PBE run on silver chromium diselenide in R3m, Ag_Cr^0 center, biaxial ε∥ = +1% on (0001), 28 atoms/cell finished: total magnetization of the cell = 16 μ_B, maximum atom-resolved spin moment = 2.770 μ_B